transition-state theory on HSE06-D3(BJ)//r2SCAN+rVV10 predicts that the reaction aniline → NHPh* + H* (by N-H scission, opening one of the surface's Si-O bonds) on Si-H-terminated α-cristobalite SiO2(101) (4.9 groups/nm²) (cell footprint 1.63 nm², gas pressure set to 10 Pa) (remark: r2SCAN+rVV10 missed its lab check on sticking probabilities; with estimated vibrations) has a log10 of the forward rate constant from the adsorbed state (s⁻¹) at 250 °C of -6.4.
transition-state theory on ωB97M-V//r2SCAN+rVV10 predicts that the reaction [CHO2]* + Ru(tmm)(CO)3 → [CHO2]Ru(tmm)(CO)2* + CO (Ru(tmm)(CO)3 = tricarbonyl(trimethylenemethane)ruthenium) at a full inhibitor layer of HCOOH (bound by HCOOH + NH2* → CHO2* + NH3; 4.3 per nm²) on amorphous Si3N4 surface with 4.3 NH2 nm⁻² and 4.3 NH nm⁻² (cell footprint 1.16 nm², gas pressure set to 10 Pa) (remark: not checked against measurements; an unconfirmed saddle; its edge-sharing tetrahedra may be unusually reactive; one patch of a glass that a learned potential made; the slab has a lower form; with estimated vibrations) has a log10 of the forward rate constant from the adsorbed state (s⁻¹) at 250 °C of -3.2.